Calculated properties

hydroxylated anatase TiO2(001) surface (4.7 terminal OH/nm²), surface Ti atom (bonded to 5 O, and to Cl of the adsorbate; 1.6 Å below the adsorbate-free surface's top heavy atom) beside intact adsorbed MoO2Cl2, 0.78 nm⁻² coverage by HSE06 ΔSCF on r2SCAN+rVV10 geometries (remark: its lab check passed, but had no case like this; the real surface's full reconstruction is left out; less sure for a transition metal in a compound) => ΔBE(Ti 2p3/2) vs. the substrate peak -0.12 eV